DFT results

LuPt2Si [Pnma]
functional: r2SCAN
electronic DOS at the Fermi energy: 0.34 per eV per atom

NiMnTaO6 [P4_2nm]
functional: r²SCAN+U
electronic DOS at the Fermi energy: 0.048 per eV per atom

In3Sn2Bi2 [Immm]
functional: r²SCAN+rVV10
electronic DOS at the Fermi energy: 0.53 per eV per atom

La3Mg2Ag3 [P6_3/mcm]
functional: r2SCAN
electronic DOS at the Fermi energy: 0.81 per eV per atom

Y2Ni4Ge3Sb [P-4m2]
functional: r2SCAN
electronic DOS at the Fermi energy: 0.49 per eV per atom

NaCoNbS3 [P21/m]
functional: r2SCAN
electronic DOS at the Fermi energy: 0.14 per eV per atom

NpAl3 [Pm-3m]
functional: r2SCAN
electronic DOS at the Fermi energy: 0.48 per eV per atom

YPd3Sn2 [P6_3/mmc]
functional: r2SCAN
electronic DOS at the Fermi energy: 0.51 per eV per atom

AgIn6Ga3 [P21/c]
functional: r2SCAN
electronic DOS at the Fermi energy: 0.39 per eV per atom

Ta2MnCo3 [R-3m]
functional: r2SCAN
electronic DOS at the Fermi energy: 1.07 per eV per atom

AgAu3Zn4 [R-3m]
functional: r2SCAN
electronic DOS at the Fermi energy: 0.24 per eV per atom

SrPtGa2Si [Imm2]
functional: r2SCAN
electronic DOS at the Fermi energy: 0.32 per eV per atom

LiAmO2 [Pnma]
functional: r2SCAN
electronic DOS at the Fermi energy: 0.27 per eV per atom

RbAg3Br6 [P1]
functional: r²SCAN+rVV10
electronic DOS at the Fermi energy: 0.14 per eV per atom

Zr3P [P4_2/n]
functional: r2SCAN
electronic DOS at the Fermi energy: 0.72 per eV per atom

Y4MgPdZn2 [R-3m]
functional: r2SCAN
electronic DOS at the Fermi energy: 0.63 per eV per atom

Fe2PtCu [Cmmm]
functional: r2SCAN
electronic DOS at the Fermi energy: 0.50 per eV per atom

Hf2NiRh [P21/m]
functional: r2SCAN
electronic DOS at the Fermi energy: 0.61 per eV per atom

Mg2ZnIn8 [P4/mmm]
functional: r2SCAN
electronic DOS at the Fermi energy: 0.39 per eV per atom

Hf6Fe5Ga [Immm]
functional: r2SCAN
electronic DOS at the Fermi energy: 0.45 per eV per atom

UFeGeN [P4/nmm]
functional: r2SCAN
electronic DOS at the Fermi energy: 0.80 per eV per atom

Ba2In3GaAl4 [P-4m2]
functional: r2SCAN
electronic DOS at the Fermi energy: 0.22 per eV per atom

Pd12AlSn3 [P4/mmm]
functional: r2SCAN
electronic DOS at the Fermi energy: 0.53 per eV per atom

RhIr3 [Pm-3m]
functional: r2SCAN
electronic DOS at the Fermi energy: 0.95 per eV per atom